When an atomic H overlayer on Rh(100) (H coverage of 10.4 atoms/nm²) is calculated with BEEF-vdW on rescaled rev-vdW-DF2 geometries (remark: the same calculation in rev-vdW-DF2 missed its lab check on pure metals), the mean E_ads per H vs. ½ H2(g), negative = exothermic is -0.28 eV.